Simulation summary

## AlMn₄Mo₂Si in #166
r²SCAN results
theoretical density: 6.91 g cm⁻³
cohesive energy: 4.15 eV per atom
density of states at the Fermi level: 0.38 per eV per atom